DFT results

Q: What does optB88-vdW//rev-vdW-DF2 give for RuOCp adsorbed on Ru(10-15) (remark: the same calculation in rev-vdW-DF2 missed its lab check)?
A: The formation energy referenced to solid Ru and gas-phase CH4, H2O and H2 is 3.40 eV.

Q: What does rev-vdW-DF2 give for CHCCHCHCHC(ads) on Rh(211) (remark: this method missed its lab check)?
A: The ΔE_f [CH4(g)/H2(g) reference] is 4.93 eV.

Task: estimate the DD-PBE0 result for Cl on O's site in amorphous In-Ga-Zn oxide (In:Ga:Zn = 1:1:2) (mean over sites, Fermi level at the conduction band minimum, against ½Cl2 and ½O2) (remark: a learned potential made the glass; not checked against measurements).
Answer: formation energy in charge state +1 2.07 eV

Q: What does rev-vdW-DF2 give for atomic Ir adsorbed on Ir(211) precovered with 5.5 H per nm² (1.09 nm² cell) (remark: this method missed its lab check on clean surfaces)?
A: The ΔE_form vs. Ir(s) is 1.04 eV and the change in adsorption energy relative to the clean surface (positive = weaker binding) is 0.51 eV.